DFT results

Formula  Space group  Theory  E_f [eV/atom]
P2O3F4  Pcca  r2SCAN+rVV10  -2.54
Y4TiRh5  P4/mmm  r2SCAN  -0.82
KPb2InBr6  R3  r2SCAN+rVV10  -1.14
Tb3Se4  No. 220  r2SCAN  -2.08
PbThI6  No. 163  r2SCAN+rVV10  -1.11
AmGeF7  No. 4  r2SCAN  -3.27
FeCu8  I4/mmm  r2SCAN  0.08
RbURuO6  Imma  r2SCAN  -2.25
V15Cr  No. 65  r2SCAN  0.01
Fe3Co2Rh  No. 123  r2SCAN  -0.21
SrPt2InSb  No. 11  r2SCAN  -0.87
Hf4Zn3Al  No. 25  r2SCAN  -0.28